Computed values

Calculations on gaseous Pb(OH)⁺ (singlet, cation of: hydroxolead) with ωB97X-D3(BJ) yield a ZPE correction of 0.301 eV.

With ωB97X-D3(BJ), we obtain for gaseous MnOCl2 (name: dichlorooxomanganese) a ZPE correction of 0.146 eV.

Calculations on gaseous Ir(acac)(CO)⁻ (doublet, anion of: (acetylacetonato)(carbonyl)iridium) with ωB97X-D3(BJ) yield a ZPE correction of 3.279 eV.

Calculations on gaseous SbH2(NMe2)⁺ (doublet, cation of: (dimethylamido)dihydridoantimony) with ωB97X-D3(BJ) yield a ZPE correction of 2.589 eV.

Calculations on gaseous Li(allyl)⁺ (doublet, cation of: (allyl)lithium) with ωB97X-D3(BJ) yield a ZPE correction of 1.868 eV.

Calculations on gaseous IrF2(OH) (name: difluoro(hydroxo)iridium) with ωB97X-D3(BJ) yield a ZPE correction of 0.488 eV, a lowest harmonic wavenumber ν̃_min of 165 cm-1 and a harmonic wavenumber of the highest-frequency mode of 3775 cm-1.

With ωB97X-D3(BJ), we obtain for gaseous Ta(NtBu)(NH2)2⁻ (singlet, anion of: diamido(tert-butylimido)tantalum) a ZPE correction of 4.721 eV.

Calculations on gaseous Sn(SiMe3)Cl3⁺ (doublet, cation of: trichloro(trimethylsilyl)tin) with ωB97X-D3(BJ) yield a ZPE correction of 3.126 eV.

Calculations on gaseous CoHF2⁺ (quartet, rearranged, cation of: difluorohydridocobalt) with ωB97X-D3(BJ) yield a ZPE correction of 0.345 eV.

With ωB97X-D3(BJ), we obtain for gaseous WF2Cl3 (name: trichlorodifluorotungsten) a ZPE correction of 0.239 eV, a lowest harmonic wavenumber ν̃_min of 96 cm-1 and a harmonic wavenumber of the highest-frequency mode of 724 cm-1.

With ωB97X-D3(BJ), we obtain for gaseous AuF (name: gold monofluoride) a ZPE correction of 0.034 eV and a vibrational constant ωe of 541 cm-1.

With ωB97X-D3(BJ), we obtain for gaseous AsCl2(NHMe)⁺ (doublet, cation of: dichloro(methylamino)arsine) (remark: the ion is at best metastable) a ZPE correction of 1.514 eV.

Calculations on gaseous IrF6⁺ (triplet, cation of: iridium hexafluoride) with ωB97X-D3(BJ) yield a ZPE correction of 0.428 eV, a lowest harmonic wavenumber ν̃_min of 160 cm-1 and a harmonic wavenumber of the highest-frequency mode of 808 cm-1.

Calculations on gaseous GeFCl2 (name: dichlorofluorogermyl radical) with ωB97X-D3(BJ) yield a ZPE correction of 0.130 eV.

Calculations on gaseous Ga(NH2)2⁻ (singlet, anion of: diamidogallium) with ωB97X-D3(BJ) yield a ZPE correction of 1.313 eV, a lowest harmonic wavenumber ν̃_min of 196 cm-1 and a harmonic wavenumber of the highest-frequency mode of 3617 cm-1.

Calculations on gaseous SiHClBrI (name: bromochloroiodosilane) with ωB97X-D3(BJ) yield a ZPE correction of 0.356 eV, a lowest harmonic wavenumber ν̃_min of 100 cm-1 and a harmonic wavenumber of the highest-frequency mode of 2322 cm-1.